Calculated properties

PBE0 run on Zn₆S₂SeTe₃ (space group No. 156) finished: computed band-gap energy = 1.95 eV
r²SCAN+D4 run on 27H-SiC, +1% uniaxial strain along [11-20] finished: energy relative to the unstrained structure = 1.576 meV atom⁻¹, uniaxial tensile stress (negative in compression) = 4.888 GPa
GGA-PBEsol run on GaAlNa₄F₁₀ (space group No. 12), +1.8% shear strain between [100] and [010] finished: median of the optical transition energies = 14.46 eV, energy relative to the unstrained structure = 0.196 meV atom⁻¹, shear stress σs = 0.285 GPa
GGA-PBEsol run on TiNbO4 (space group I-4m2), on the lattice of HfNbO4 finished: spin polarization P close to the Fermi level = 80.02 %, maximum local spin moment = 0.509 Bohr magnetons